With DFT-HSE06, we obtain for defect chalcopyrite mercury gallium selenide (I-4, No. 82) a theoretical band gap of 1.86 eV. When it is measured, the band gap is 1.95 eV (300 K, unpolarized, optical absorption).

With G0W0 with spin-orbit coupling, we obtain for the bismuth titanium oxide Bi2TiO5 (Cmc21, No. 36) a theoretical band gap of 4.06 eV.

With DFT-HSE06, we obtain for alpha-V2O5 (Pmmn) a theoretical band gap of 3.26 eV. Experiment gives it a band gap of 2.24 eV (orthorhombic, semiconducting state, below transition temperature).

With DFT-HSE06, we obtain for the tin selenide SnSe3 (Cmcm, No. 63) a theoretical band gap of 0.00 eV.